DFT results

| compound | space group | theory | result |
|---|---|---|---|
| Y2Ni3Si2 | C2/m, monoclinic | r²SCAN | Y 4d orbital occupancy per atom 2.2; Y 4d-band center vs. EF (occupied states) -2.19 eV; Ni 3d orbital occupancy per atom 8.9; Ni 3d-band center vs. EF (occupied states) -2.04 eV; Si 3p orbital occupancy per atom 3.1; Si 3p-band center vs. EF (occupied states) -3.45 eV |
| BaPtZnSn2 | P4/nmm, tetragonal | r²SCAN | Sn 5s orbital occupancy per atom 1.6; Sn 5s-band center vs. EF (occupied states) -7.45 eV; Sn 5p orbital occupancy per atom 3.3; Sn 5p-band center vs. EF (occupied states) -2.71 eV |
| Gd2O3 | Ia-3 | r²SCAN | Gd 5d orbital occupancy per atom 1.2; Gd 5d-band center vs. VBM (occupied states) -2.10 eV; Gd 4f orbital occupancy per atom 7.1; Gd 4f-band center vs. VBM (occupied states) -1.98 eV; O 2p orbital occupancy per atom 4.9; O 2p-band center vs. VBM (occupied states) -1.59 eV |
| Y3Ag4Ge2Si2 | Immm, orthorhombic | r²SCAN | Y 4d orbital occupancy per atom 2.1; Y 4d-band center vs. EF (occupied states) -2.59 eV; Ag 4d orbital occupancy per atom 9.7; Ag 4d-band center vs. EF (occupied states) -5.59 eV; Ge 4s orbital occupancy per atom 1.4; Ge 4s-band center vs. EF (occupied states) -8.94 eV |
| Mg2Cu3P | P63/mmc, hexagonal | r²SCAN | Cu 3d orbital occupancy per atom 9.8; Cu 3d-band center vs. EF (occupied states) -3.91 eV; P 3p orbital occupancy per atom 4.5; P 3p-band center vs. EF (occupied states) -4.86 eV |
| Gd5CoSb2 | Pnma, orthorhombic | r²SCAN+rVV10 | Gd 5d orbital occupancy per atom 2.2; Gd 5d-band center vs. EF (occupied states) -2.10 eV; Gd 4f orbital occupancy per atom 7.0; Gd 4f-band center vs. EF (occupied states) -5.69 eV; Co 3d orbital occupancy per atom 7.8; Co 3d-band center vs. EF (occupied states) -2.25 eV |
| AgSi2BO6 | C2/c | r²SCAN | O 2p orbital occupancy per atom 5.1; O 2p-band center vs. VBM (occupied states) -4.59 eV |
| C10H8F3NO3S | P21, monoclinic | r²SCAN+rVV10 | N 2p orbital occupancy per atom 3.6; N 2p-band center vs. VBM (occupied states) -5.15 eV; S 3p orbital occupancy per atom 2.6; S 3p-band center vs. VBM (occupied states) -5.39 eV; F 2p orbital occupancy per atom 5.2; F 2p-band center vs. VBM (occupied states) -6.31 eV |
| CsMnN2 | Cmce | r²SCAN | Cs 5p orbital occupancy per atom 5.9; Cs 5p-band center vs. EF (occupied states) -8.97 eV; Mn 3d orbital occupancy per atom 5.2; Mn 3d-band center vs. EF (occupied states) -3.74 eV; N 2p orbital occupancy per atom 4.1; N 2p-band center vs. EF (occupied states) -3.80 eV |
| RbNpVO6 | C2, monoclinic | r²SCAN+U | V 3d orbital occupancy per atom 2.9; V 3d-band center vs. VBM (occupied states) -3.25 eV; O 2p orbital occupancy per atom 4.6; O 2p-band center vs. VBM (occupied states) -2.35 eV |
| PCl5 (phosphorus pentachloride) | P4/n, tetragonal | r²SCAN+rVV10 | P 3p orbital occupancy per atom 2.1; Cl 3p orbital occupancy per atom 5.2; Cl 3p-band center vs. VBM (occupied states) -2.78 eV |
| C18H15N3O | P21 | r²SCAN+rVV10 | C 2p orbital occupancy per atom 2.8; C 2p-band center vs. VBM (occupied states) -5.11 eV; H 1s orbital occupancy per atom 0.7; H 1s-band center vs. VBM (occupied states) -6.05 eV; O 2p orbital occupancy per atom 4.1; O 2p-band center vs. VBM (occupied states) -4.84 eV |
| Pd7SnP2Te2 | I4/mmm | r²SCAN | Pd 4d orbital occupancy per atom 9.2; Pd 4d-band center vs. EF (occupied states) -3.67 eV; Sn 5s orbital occupancy per atom 1.4; Sn 5s-band center vs. EF (occupied states) -7.98 eV; Sn 5p orbital occupancy per atom 2.6; Sn 5p-band center vs. EF (occupied states) -4.36 eV |
| MnPd12Sb3 | P4/mmm, tetragonal | r²SCAN | Sb 5p orbital occupancy per atom 3.0; Sb 5p-band center vs. EF (occupied states) -5.09 eV |
| La3AlSn | C2/m, monoclinic | r²SCAN | Sn 5s orbital occupancy per atom 1.4; Sn 5s-band center vs. EF (occupied states) -6.89 eV; Sn 5p orbital occupancy per atom 2.9; Sn 5p-band center vs. EF (occupied states) -1.53 eV |
| La2GeI2 | R-3m | r²SCAN+rVV10 | La 5d orbital occupancy per atom 1.9; La 4f orbital occupancy per atom 0.2; La 4f-band center vs. VBM (occupied states) -1.03 eV; Ge 4s orbital occupancy per atom 1.4; Ge 4s-band center vs. VBM (occupied states) -6.80 eV; Ge 4p orbital occupancy per atom 3.3 |